Computed values

[HSE] TiRhCu (110) (I4mm), 8.9 Å thin film: electronic density of states near the Fermi level (within about 0.2 eV) = 0.469 states/eV per atom
[HISS] PtGaSi (100) (P4/nmm), 10.2 Å thin film: calculated electronic band gap = 0.00 eV
[HISS] RbCaBrI2 (010) (P21/m), 9.2 Å thin film: E_vac − E_VBM = 6.83 eV
[GGA-PBEsol] Cd3PbSSeTe2 (Fmmm): volume per atom = 25.6 A^3/atom